When Mn2RuSn [I-4m2, #119] is calculated with r2SCAN, the electric field gradient (EFG) Vzz at tin nuclei is -3.78 ×10²¹ V/m² and the η of the EFG at Sn is 0.00.